{"compound": "thallium magnesium indium chloride TlMg₂InCl₆", "space_group": "#15", "method": "r2SCAN+rVV10", "average Tl Bader charge [e]": 0.76, "average Mg Bader charge [e]": 1.73, "average In Bader charge [e]": 0.80, "average Cl Bader charge [e]": -0.84}